Simulation summary

orthorhombic BaCa2Zn2 (Cmmm) by DFT-r2SCAN → Vzz(Ba) -4.48 ×10²¹ V/m², EFG asymmetry parameter η at the Ba site 0.15, magnitude of e²qQ/h at the Ba site 25.6 MHz, highest NQR transition frequency for Ba 12.8 MHz, Vzz(Ca) 1.46 ×10²¹ V/m², EFG asymmetry parameter η at the Ca site 0.06